Simulation summary

Task: estimate the r2SCAN shifted to the HSE06 gap result for KAuN$_{12}$ (#15).
Answer: principal index of refraction at λ = 589 nm with vibration direction 27° from c 1.58, refractive index n$_{b}$ at 589 nm 2.46 and refractive index for 589 nm light polarised at an angle of 29° to the a-axis 2.60

Task: estimate the r2SCAN result for Hf$_{2}$Se$_{3}$ (#11).
Answer: maximum ρλ over the transport axes 346 ×10⁻¹⁶ Ω m²

Q: What does r2SCAN+rVV10 give for PuCuKTe$_{3}$ (#63)?
A: The V/N is 31.4 Å^3/atom.

Q: What does r2SCAN give for Ni$_{3}$As$_{2}$Se$_{2}$ (#12)?
A: The ΔH$_{f}$ is -0.28 eV atom⁻¹.

Q: What does r2SCAN give for In$_{3}$RuY$_{3}$Si$_{2}$ (#189)?
A: The maximum ρλ over the transport axes is 44.8 ×10⁻¹⁶ Ω m².

Q: What does r2SCAN give for CuNiSc$_{2}$ (#123)?
A: The ΔH$_{f}$ is -0.36 eV atom⁻¹.

Q: What does r2SCAN give for AgCuTi (#129)?
A: The width of the energy range where the principal components of Re ε differ in sign is 0.00 eV and the mean interband ε″ (800–2500 nm) is 50.

Task: estimate the r2SCAN+rVV10 result for IrNa$_{3}$Br$_{6}$ (#14).
Answer: average partial charge on sodium by Bader partitioning 0.88 e, average partial charge on iridium by Bader partitioning 0.73 e and average partial charge on bromine by Bader partitioning -0.56 e